Computed values

r²SCAN predicts that MnPd4Au2 (space group P1) has an electronic DOS at the Fermi energy of 0.41 per eV per atom.
r²SCAN predicts that WCr5Ir6 (space group P2/m) has an electronic DOS at the Fermi energy of 0.75 per eV per atom.
r²SCAN gives VPt2Al4 (space group R-3m) an electronic DOS at the Fermi energy of 0.36 per eV per atom.
r²SCAN+U predicts that quadruple perovskite BiMn7O12 (space group C2/m) has an electronic DOS at the Fermi energy of 0.13 per eV per atom.
r²SCAN predicts that Ho2Ni2In (space group P4/mbm) has an electronic DOS at the Fermi energy of 0.57 per eV per atom.
r²SCAN gives YCuAg (space group C2/m) an electronic DOS at the Fermi energy of 0.46 per eV per atom.
r²SCAN gives VAgAl2 (space group P4/mmm) an electronic DOS at the Fermi energy of 0.29 per eV per atom.
r²SCAN predicts that SrAg2Ga (space group Pnma) has an electronic DOS at the Fermi energy of 0.32 per eV per atom.
r²SCAN gives Ti3Rh12Sn (space group P4/mmm) an electronic DOS at the Fermi energy of 0.84 per eV per atom.
r²SCAN predicts that Ag9Au2Sb (space group P4/mmm) has an electronic DOS at the Fermi energy of 0.29 per eV per atom.
r²SCAN gives Pt3AuSn6 (space group R-3m) an electronic DOS at the Fermi energy of 0.30 per eV per atom.
r²SCAN predicts that VCr3 (space group Immm) has an electronic DOS at the Fermi energy of 0.64 per eV per atom.